Calculated properties

a free-standing (001) film of 6 cation layers cut from polar orthorhombic (Pca21) ZrO2 (polar axis c, with 2 HF taken up on each face per 27 Å² cell, faces named by its polarization as cut) was studied in HSE06 on r2SCAN+rVV10 geometries (remark: not checked against measurements; the film left that phase as it relaxed, and what it became depends on the search; sensitive to the arrangement of H; the k-mesh can miss a band edge), where its ionization potential (IP) on the positive-polarization side equals 7.44 eV, its ionisation potential at the negatively polarised face equals 7.45 eV, its electron affinity χ of the positively poled surface equals 1.78 eV, its E_vac − E_CBM at the negative polar face equals 1.78 eV and its computed energy band gap (counting any surface states) equals 5.66 eV.
an M-phase (P21/c) HfO₂ (001) film with 6 layers of metal ions and vacuum on both sides (NH₃ uptake: 1 per 26 Å² per face) was studied in HSE06 on r2SCAN+rVV10 geometries (remark: this method missed its lab check; sensitive to the arrangement of H; the k-mesh can miss a band edge), where its E_vac − E_VBM(bulk) on the side with the higher vacuum level equals 7.23 eV and its E_vac − E_VBM(bulk) on the side with the lower vacuum level equals 7.03 eV.